At the HSE06 hybrid DFT level, N on O's site next to Y on Hf's site in monoclinic HfO2 (P21/c) (remark: the host may rearrange around N_O–Y_Hf(+2); the host may rearrange around N_O(+3)) shows an Eb for N_O••• + Y_Hf′ → (N_O-Y_Hf)•• (positive if bound) of 1.01 eV.